At the MACE-MPA-0 (machine-learned potential) level, beta-Be3N2 shows a formation energy of -1.09 eV/atom. As measured, Be3N2 (P63/mmc) has a formation enthalpy of -571.1 kJ/mol, or -1.184 eV/atom (hexagonal, 298.15 K).